Computed values

- SrPo₆Te₂ [P4/nmm]: r²SCAN ratio of the second-largest to the largest principal plasma energy 1